Computed values

Crystal, Space group, Theory, Energy relative to the R32 order [meV/atom]
AlGaO3, "R-3, rhombohedral", PBE, -7.796